First-principles data

| crystal | space group | case | method | remark | result |
|---|---|---|---|---|---|
| methyl-terminated OSG (SiCOH) with Me/Si ≈ 0.33 (Si30C10O55H30 cell) | - | reaction Si-CH3 + H2 → Si-H + CH4 of one molecule with one Si-CH3 bond, at one 1.84 Å Si–C linkage selected for a low-energy saddle point, target Si bonded to 3 O and 1 C, leaving C to 3 H and 1 Si, with Si–C–X angles of 109°, 110° and 115° | r2SCAN+rVV10 | not checked against measurements; the glass is a bond-switching model | encounter complex energy relative to the infinitely separated molecule and glass -0.07 eV |
| HfZrO4 | Pc | interstitial Ge, an ordered alloy, in the lowest form on its migration path | r2SCAN | a rival form or path lies close; not checked against measurements | lowest eigenvalue of the elastic dipole tensor in charge state +4, with the Fermi level at the VBM (positive for lattice expansion) 15.8 eV; elastic dipole P_mid (intermediate eigenvalue, positive for outward expansion of the crystal), charge +4, EF = VBM 23.8 eV; largest eigenvalue of the defect force-dipole tensor at charge +4, with the Fermi level at the valence band edge (positive when the defect expands the lattice) 47.7 eV |
| orthorhombic TiSi | Pnma, #62 | W-for-Si substitution | PBEsol | not checked against measurements | defect formation energy relative to the lowest-energy W site at the Ti-rich limit where a native defect becomes spontaneous 0.00 eV; defect formation energy relative to the lowest-energy W site at the Si-rich limit where a native defect becomes spontaneous 5.76 eV; formation energy relative to the most stable W site, at the midpoint of the chemical potential range 2.43 eV |
| gaseous Y(MeCp)2 | - | name: bis(methylcyclopentadienyl)yttrium | binary-encounter-Bethe (BEB) theory on Hartree-Fock orbitals with an ωB97M-V threshold | not checked against measurements; Hartree-Fock's electronic state may differ from DFT's | maximum total electron ionization cross section σ_max 31.8 Å²; electron energy at which the ionization cross section peaks 69 eV |